PBEsol ΔSCF on r2SCAN+rVV10 geometries gives a surface As atom (bonded to 3 Ga, and to B of the adsorbate; 0.3 Å below the adsorbate-free surface's top heavy atom) beside intact adsorbed BCl3 on bare GaAs (110) substrate (adsorption density 0.74 nm⁻²) (remark: its lab check passed, but had no case like this; its calibration, in a metal, may not carry over) a binding energy Eb of the arsenic 3d5/2 level with respect to the vacuum level of the surface without adsorbates (calibrated to one measured line) of 46.19 eV.